Computed values

r2SCAN gives GaN:Si (P63mc, [Si] = 1.2×10²¹ cm⁻³, 2.78% of Ga sites) (without spin-orbit coupling, periodic arrangement of neutral dopant atoms, undoped bulk r2SCAN cell dimensions) (remark: the same calculation in HSE06 missed its lab check) a rise of the absorption edge (undoped host with as many electrons in rigid bands) of 1.526 eV, an optical effective mass (undoped host with as many electrons in rigid bands) of 0.463 m_e and a unscreened plasma energy (undoped host with as many electrons in rigid bands) of 1.91 eV.
LAK on r2SCAN geometries predicts that germanium-doped InAs (F-43m) with a dopant concentration of 6.6×10²⁰ atoms/cm³ (3.7% of the arsenic replaced) (neutral dopants in a periodic supercell, lattice constants fixed at the undoped r2SCAN+rVV10 values, without SOC) (remark: the same calculation in HSE06 missed its lab check) has a rise of the absorption edge of 0.297 eV, an optical effective mass of the holes of 0.497 m_e and a unscreened plasma energy of 1.35 eV.
r2SCAN predicts that InGaZnO4 in the R3m structure with 25% Zr occupancy of the Zn positions (dopant density 3.1×10²¹ cm⁻³) (crystalline, Ga and Zn in distinct layers, ordered neutral dopants, lattice constants fixed at pristine r2SCAN values, SOC neglected) (remark: the same calculation in HSE06 missed its lab check) has a rise of the absorption edge (undoped host with as many electrons in rigid bands) of 2.686 eV, an optical effective mass (undoped host with as many electrons in rigid bands) of 0.797 m_e and a unscreened plasma energy (undoped host with as many electrons in rigid bands) of 3.26 eV.
HSE06 on r2SCAN geometries gives InGaZnO4 in the R3m structure with 25% Ta occupancy of the In positions (dopant density 3.1×10²¹ cm⁻³) (crystalline, Ga and Zn in distinct layers, ordered neutral dopants, lattice constants fixed at pristine r2SCAN values, SOC neglected) (remark: this method missed its lab check) a rise of the absorption edge (undoped host with as many electrons in rigid bands) of 2.012 eV, an optical effective mass (undoped host with as many electrons in rigid bands) of 0.637 m_e and a unscreened plasma energy (undoped host with as many electrons in rigid bands) of 2.58 eV.
TASK on r2SCAN geometries predicts that GaAs:S (F-43m, [S] = 1.4×10²¹ cm⁻³, 6.25% of the As sublattice) (without spin-orbit coupling, periodic arrangement of neutral dopant atoms, undoped bulk r2SCAN cell dimensions) (remark: the same calculation in HSE06 missed its lab check) has a rise of the absorption edge (undoped host with as many electrons in rigid bands) of 0.910 eV, an optical effective mass (undoped host with as many electrons in rigid bands) of 0.239 m_e and a unscreened plasma energy (undoped host with as many electrons in rigid bands) of 2.82 eV.
LAK on r2SCAN geometries gives InAs (F-43m) with S on 3.7% of the As sites (6.6×10²⁰ cm⁻³) (periodic array of neutral dopants, at the undoped r2SCAN+rVV10 lattice, no spin-orbit coupling) (remark: the same calculation in HSE06 missed its lab check) a rise of the absorption edge (undoped host with as many electrons in rigid bands) of 1.333 eV, an optical effective mass (undoped host with as many electrons in rigid bands) of 0.253 m_e and a unscreened plasma energy (undoped host with as many electrons in rigid bands) of 1.89 eV.
r2SCAN predicts that InGaZnO4 (R3m) with H on 1.56% of the O sites (7.7×10²⁰ cm⁻³) (crystal with Ga and Zn in separate layers, periodic array of neutral dopants, site beside 1 Ga and 3 Zn, at the undoped r2SCAN lattice, no spin-orbit coupling) (remark: the same calculation in HSE06 missed its lab check) has a rise of the absorption edge (undoped host with as many electrons in rigid bands) of 1.005 eV, an optical effective mass (undoped host with as many electrons in rigid bands) of 0.391 m_e and a unscreened plasma energy (undoped host with as many electrons in rigid bands) of 1.64 eV.
r2SCAN gives germanium (space group Fd-3m) substitutionally doped with arsenic to 8.1×10²⁰ atoms/cm³ (1.85 atomic percent) (neutral dopants in a periodic supercell, undoped r2SCAN lattice parameters, without SOC, CBM taken at L) (remark: the same calculation in HSE06 missed its lab check) a rise of the absorption edge (undoped host with as many electrons in rigid bands) of 0.525 eV, an optical effective mass (undoped host with as many electrons in rigid bands) of 0.176 m_e and a unscreened plasma energy (undoped host with as many electrons in rigid bands) of 2.52 eV.
HSE06 on r2SCAN geometries gives ZnO:Nb (P63mc, [Nb] = 2.6×10²¹ cm⁻³, 6.25% of Zn sites) (without spin-orbit coupling, periodic arrangement of neutral dopant atoms, undoped bulk r2SCAN cell dimensions) (remark: this method missed its lab check) a rise of the absorption edge (undoped host with as many electrons in rigid bands) of 1.999 eV, an optical effective mass (undoped host with as many electrons in rigid bands) of 0.550 m_e and a unscreened plasma energy (undoped host with as many electrons in rigid bands) of 2.57 eV.
TASK on r2SCAN geometries gives carbon-doped InAs (F-43m) with a dopant concentration of 6.6×10²⁰ atoms/cm³ (3.7% of the arsenic replaced) (neutral dopants in a periodic supercell, lattice constants fixed at the undoped r2SCAN+rVV10 values, without SOC) (remark: the same calculation in HSE06 missed its lab check) a rise of the absorption edge (undoped host with as many holes in rigid bands) of 0.403 eV, an optical effective mass (undoped host with as many holes in rigid bands) of 0.464 m_e and a unscreened plasma energy (undoped host with as many holes in rigid bands) of 1.40 eV.
LAK on r2SCAN geometries gives R3m-structured InGaZnO4 with 7.7×10²⁰ F atoms per cubic centimeter in place of 1.56% of its O atoms (crystal with Ga and Zn in separate layers, periodic array of neutral dopants, site beside 1 Ga and 3 Zn, at the undoped r2SCAN lattice, site symmetry 3m, no spin-orbit coupling) (remark: the same calculation in HSE06 missed its lab check; another form is close in energy, and other methods may prefer it) a rise of the absorption edge (undoped host with as many electrons in rigid bands) of 0.979 eV, an optical effective mass (undoped host with as many electrons in rigid bands) of 0.394 m_e and a unscreened plasma energy (undoped host with as many electrons in rigid bands) of 1.64 eV.
HSE06 on r2SCAN geometries gives GaN:O (P63mc, [O] = 1.2×10²¹ cm⁻³, 2.78% of N sites) (without spin-orbit coupling, periodic arrangement of neutral dopant atoms, undoped bulk r2SCAN cell dimensions) (remark: this method missed its lab check) a rise of the absorption edge (undoped host with as many electrons in rigid bands) of 1.528 eV, an optical effective mass (undoped host with as many electrons in rigid bands) of 0.446 m_e and a unscreened plasma energy (undoped host with as many electrons in rigid bands) of 1.94 eV.
r2SCAN predicts that InGaZnO4 (R3m) with F on 6.25% of the O sites (3.1×10²¹ cm⁻³) (crystal with Ga and Zn in separate layers, periodic array of neutral dopants, site beside 1 Ga and 3 Zn, at the undoped r2SCAN lattice, site symmetry 3m, no spin-orbit coupling) (remark: the same calculation in HSE06 missed its lab check; another form is close in energy, and other methods may prefer it) has a rise of the absorption edge (undoped host with as many electrons in rigid bands) of 1.984 eV, an optical effective mass (undoped host with as many electrons in rigid bands) of 0.659 m_e and a unscreened plasma energy (undoped host with as many electrons in rigid bands) of 2.53 eV.
LAK on r2SCAN geometries predicts that GaAs:Be (F-43m, [Be] = 1.4×10²¹ cm⁻³, 6.25% of the Ga sublattice) (without spin-orbit coupling, periodic arrangement of neutral dopant atoms, undoped bulk r2SCAN cell dimensions) (remark: the same calculation in HSE06 missed its lab check) has a rise of the absorption edge (undoped host with as many holes in rigid bands) of 0.627 eV, an optical effective mass (undoped host with as many holes in rigid bands) of 0.453 m_e and a unscreened plasma energy (undoped host with as many holes in rigid bands) of 2.05 eV.
r2SCAN gives C2/m β-Ga2O3 with 4.17% Ge-for-Ga substitution (1.6×10²¹ dopants per cm³) (charge-neutral periodic doping, site bonded to 4 oxygen atoms, cell fixed to the undoped r2SCAN lattice, dopant site symmetry m, no spin-orbit interaction) (remark: the same calculation in HSE06 missed its lab check; another form is close in energy, and other methods may prefer it) a rise of the absorption edge (undoped host with as many electrons in rigid bands) of 1.370 eV, an optical effective mass (undoped host with as many electrons in rigid bands) of 0.485 m_e and a unscreened plasma energy (undoped host with as many electrons in rigid bands) of 2.12 eV.
LAK on r2SCAN geometries gives sulfur-doped GaAs (F-43m) with a dopant concentration of 8.1×10²⁰ atoms/cm³ (3.7% of the arsenic replaced) (without spin-orbit coupling, periodic arrangement of neutral dopant atoms, undoped bulk r2SCAN cell dimensions) (remark: the same calculation in HSE06 missed its lab check) a rise of the absorption edge (undoped host with as many electrons in rigid bands) of 0.661 eV, an optical effective mass (undoped host with as many electrons in rigid bands) of 0.217 m_e and a unscreened plasma energy (undoped host with as many electrons in rigid bands) of 2.27 eV.
r2SCAN gives selenium-doped InAs (F-43m) with a dopant concentration of 2.8×10²⁰ atoms/cm³ (1.56% of the arsenic replaced) (neutral dopants in a periodic supercell, lattice constants fixed at the undoped r2SCAN+rVV10 values, without SOC) (remark: the same calculation in HSE06 missed its lab check) a rise of the absorption edge (undoped host with as many electrons in rigid bands) of 1.291 eV, an optical effective mass (undoped host with as many electrons in rigid bands) of 0.233 m_e and a unscreened plasma energy (undoped host with as many electrons in rigid bands) of 1.28 eV.
TASK on r2SCAN geometries predicts that In-substituted Ge (Fd-3m, dopant site fraction 3.12%, dopant density 1.4×10²¹ cm⁻³) (neutral dopants in a periodic supercell, undoped r2SCAN lattice parameters, without SOC, CBM taken at L) (remark: the same calculation in HSE06 missed its lab check) has a rise of the absorption edge (undoped host with as many holes in rigid bands) of 0.974 eV, an optical effective mass (undoped host with as many holes in rigid bands) of 0.297 m_e and a unscreened plasma energy (undoped host with as many holes in rigid bands) of 2.52 eV.
TASK on r2SCAN geometries predicts that GaAs:Ge (F-43m, [Ge] = 1.4×10²¹ cm⁻³, 6.25% of the As sublattice) (without spin-orbit coupling, periodic arrangement of neutral dopant atoms, undoped bulk r2SCAN cell dimensions) (remark: the same calculation in HSE06 missed its lab check) has a rise of the absorption edge (undoped host with as many holes in rigid bands) of 0.637 eV, an optical effective mass (undoped host with as many holes in rigid bands) of 0.425 m_e and a unscreened plasma energy (undoped host with as many holes in rigid bands) of 2.11 eV.
LAK on r2SCAN geometries gives GaAs:Ge (F-43m, [Ge] = 1.4×10²¹ cm⁻³, 6.25% of the Ga sublattice) (without spin-orbit coupling, periodic arrangement of neutral dopant atoms, undoped bulk r2SCAN cell dimensions) (remark: the same calculation in HSE06 missed its lab check; the sampled k-points may miss some valleys) a rise of the absorption edge (undoped host with as many electrons in jellium) of 0.743 eV, an optical effective mass (undoped host with as many electrons in jellium) of 0.248 m_e and a unscreened plasma energy (undoped host with as many electrons in jellium) of 2.76 eV.
LAK on r2SCAN geometries predicts that C2/m β-Ga2O3 with 8.33% Zr-for-Ga substitution (3.2×10²¹ dopants per cm³) (dopants: neutral and periodic, site neighbors: 6 O, lattice: undoped r2SCAN, SOC: off) (remark: the same calculation in HSE06 missed its lab check) has a rise of the absorption edge (undoped host with as many electrons in rigid bands) of 1.893 eV, an optical effective mass (undoped host with as many electrons in rigid bands) of 0.587 m_e and a unscreened plasma energy (undoped host with as many electrons in rigid bands) of 2.73 eV.
HSE06 on r2SCAN geometries gives magnesium-doped InP (F-43m) with a dopant concentration of 7.3×10²⁰ atoms/cm³ (3.7% of the indium replaced) (neutral dopants in a periodic supercell, lattice constants fixed at the undoped r2SCAN+rVV10 values, without SOC) (remark: this method missed its lab check) a rise of the absorption edge of 0.400 eV, an optical effective mass of the holes of 0.514 m_e and a unscreened plasma energy of 1.40 eV.
TASK on r2SCAN geometries predicts that hexagonal GaN (P63mc) in which Se substitutes for 1.39% of the N (dopant concentration 6.1×10²⁰ cm⁻³) (without spin-orbit coupling, periodic arrangement of neutral dopant atoms, undoped bulk r2SCAN cell dimensions) (remark: the same calculation in HSE06 missed its lab check) has a rise of the absorption edge (undoped host with as many electrons in rigid bands) of 1.070 eV, an optical effective mass (undoped host with as many electrons in rigid bands) of 0.363 m_e and a unscreened plasma energy (undoped host with as many electrons in rigid bands) of 1.52 eV.
LAK on r2SCAN geometries gives tin-doped GaAs (F-43m) with a dopant concentration of 6.9×10²⁰ atoms/cm³ (3.12% of the gallium replaced) (without spin-orbit coupling, periodic arrangement of neutral dopant atoms, undoped bulk r2SCAN cell dimensions) (remark: the same calculation in HSE06 missed its lab check) a rise of the absorption edge (undoped host with as many electrons in rigid bands) of 0.644 eV, an optical effective mass (undoped host with as many electrons in rigid bands) of 0.212 m_e and a unscreened plasma energy (undoped host with as many electrons in rigid bands) of 2.11 eV.